## [GaF3(OH)(H2O)2]⁻ in aqueous solution, octahedral, singlet
B3LYP-D4/C-PCM with no outer waters results
max. harmonic vib. freq.: 3831 cm^-1

## gas-phase dissociative electron attachment e⁻ + MoCl5(OMe2) → MoCl5⁻ + Me2O
r²SCAN-D4//ωB97X-D3(BJ) results
remark: not checked against measurements
0 K thermochemical limit for the reaction: -3.25 eV

## the gas-phase dissociative electron attachment e⁻ + MoF2Cl2 → MoFCl2⁻ + F
ωB97M-V//ωB97X-D3(BJ) results
remark: not checked against measurements
0 K thermochemical limit for the reaction: 2.41 eV

## gas-phase reaction C6H5NH2 + cyclo[NHSiH2NHSiH2] → C6H5NHSiH2NHSiH2NH2, second reactant: a molecular model of a silazane ring of two Si; surface modeled: silicon nitride
ωB97M-V//ωB97X-D3(BJ) results
Eckart κ(T) for the highest transition state at T = 100 °C: 2.1
Eckart κ(T) for the highest transition state at T = 200 °C: 1.6
Eckart κ(T) for the highest transition state at T = 300 °C: 1.4
Eckart κ(T) for the highest transition state at T = 400 °C: 1.2

## amorphous SiO2 with 4.1 OH per nm², reaction MoF6 → MoF5* + F* at a full inhibitor layer of ethanol (bound by EtOH + OH* → C2H5O* + H2O; 3.4 per nm²), less one molecule per cell,, 1.45 nm² cell
r²SCAN+rVV10 results
remark: not checked against measurements; a product has no bond to the surface, and might desorb; one patch of a glass that a learned potential made; the slab has a lower form
reaction energy with the products still adsorbed, referenced to the separated reactants: -0.89 eV

## gas-phase S⁺ formation via e⁻ + CrS → Cr + S⁺ + 2e⁻
r²SCAN-D4//ωB97X-D3(BJ) results
remark: not checked against measurements
0 K thermochemical limit for the reaction: 13.71 eV

## α-AlF3(01-12) at its fivefold site, reaction AlI3* → Al vacancy + AlI3(g) at a top Al atom (originally bonded to 5 F), 1.92 nm² cell
RPBE//r²SCAN+rVV10 results
remark: not checked against measurements; a state may be metastable
etch product desorption energy: 0.72 eV

## SiH(NMe2)3 adsorbed on a free monolayer of h-BN, coverage 0.74 per nm², intact
rev-vdW-DF2//r²SCAN+rVV10 results
remark: not checked against measurements
adsorbate binding energy Eb (more negative = stronger binding): -0.52 eV

## the gas-phase reaction [BeH2]2 → 2 BeH2
a collision-limit estimate on CCSD(T)//PBE0-D3(BJ) results
remark: not checked against measurements
log10 of an upper bound on the high-pressure rate constant in s⁻¹ at 200 °C: 1.7
log10 of an upper bound on the high-pressure rate constant in s⁻¹ at 300 °C: 4.2
log10 of an upper bound on the high-pressure rate constant in s⁻¹ at 400 °C: 6.0

## pair of neutral Fe and Rb atoms in vacuum, lowest electronic state found, relative to the separate atoms
scalar-relativistic PBE0 results
remark: not checked against measurements
interaction energy at a separation of 1.2 Å: 45.01 eV
interaction energy at a separation of 1.3 Å: 29.11 eV
interaction energy at a separation of 1.4 Å: 18.99 eV
interaction energy at a separation of 1.5 Å: 12.54 eV
interaction energy at a separation of 1.6 Å: 8.498 eV
interaction energy at a separation of 1.8 Å: 3.901 eV

## vacancy-compensated Gd-doped Pca2₁ HfO2, Gd on 6.25% of cation sites and vacancies on 1.56% of O sites, (111) film at +2% biaxial strain, one quasi-random Hf30Gd2O63 cell, single domain, axis 1 the long one and 3 along the polarization as counted from fluorite
r²SCAN+rVV10 results
remark: not checked against measurements
stiffness matrix element C44: 83 GPa
stiffness matrix element C55: 62 GPa
stiffness matrix element C66: 104 GPa

## am-InGaZnO4, O atom (bonded to 2 In, 1 Ga and 1 Zn; 3.36 Å from the defect) at an O vacancy holding one H (charge -1; as H on metal; the missing O was bonded to 3 In and 1 Ga; nearest metals Ga at 2.0 Å, Ga at 2.2 Å, In at 2.3 Å, In at 2.3 Å and In at 2.9 Å)
r²SCAN results
remark: not checked against measurements; a learned potential made the glass; metals trap two of the electrons, and in HSE06 such forms are almost never as stable as charge +1; includes a lasting rearrangement of the glass; without the cell's charged background, about 0.2 eV higher per unit of positive charge; with the core hole its sign may differ
O 1s BE shift (initial state only) vs. mean O BE of the defect-free film: 0.58 eV
initial-state O 1s core-level binding energy shift relative to the same atom in the defect-free structure: -0.17 eV

## tetragonal ZrSiO4 [I41/amd, no. 141], v_O, charge -1, spin 1/2, about Cs symmetry, nucleus: Zr with 7 O at 2.11 to 2.29 Å, 3.56 Å from the atom with the most spin
HSE06 results
remark: hardly checked against measurements for such a metal; the orbital term is left out, and may be large; the isotropic part lacks core polarization
⁹¹Zr anisotropic hyperfine coupling constant b (A∥ = a + 2b): 0.65 MHz

## Si(110):H (1 H per top Si), etch step (*Si)(*SiH)2SiH + H2(g) → (*SiH)2SiH2 + *SiH (H2 breaking the Si-Si back bond), 1.25 nm² cell
transition-state theory on r²SCAN+rVV10 results
remark: this method missed its lab check on barriers
log10 of the reaction rate per free site in s⁻¹ from the gas phase at 1 Torr and 25 °C: -41.8
log10 of the reaction rate per free site in s⁻¹ from the gas phase at 1 Torr and 250 °C: -21.9
log10 of the reaction rate per free site in s⁻¹ from the gas phase at 1 Torr and 600 °C: -11.3

## a-In–Ga–Zn–O with cation ratio In:Ga:Zn = 2:2:1, O atom (bonded to 2 Ga and 1 Zn at 1.82 to 1.97 Å), defect-free, quenched sample 2
r²SCAN with semicore states results
remark: such values missed their lab check; a learned potential made the glass
NQCC C_Q for ¹⁷O: 5.23 MHz

## SiHCl2 adsorbed on Si-terminated PtSi(011) (axes b < a < c) precovered with 5.1 F per nm², 1.58 nm² cell
rev-vdW-DF2 results
d(Si_ads–Pt_surf), shortest: 2.44 Å
maximum Cl-Si bond length within the adsorbate: 2.08 Å
intra-adsorbate Si–H bond length: 1.48 Å